crystal  case  method  remark  stretching force constant between tantalum and each of its 2 nearest nitrogen atoms [eV/Å²]  Ta–N stretching force constant for the 3rd nearest N atom [eV/Å²]  spring constant along the line from tantalum to the 4th closest nitrogen atom [eV/Å²]  bond-stretching force constant k between Ta and its nearest Ga neighbor [eV/Å²]
gallium(III) nitride (GaN)  Ta interstitial defect (Ta_i), charge state +3  DFT-HSE06  rough, as a distortion around the defect is nearly unstable  15.8  14.7  0.8  16.7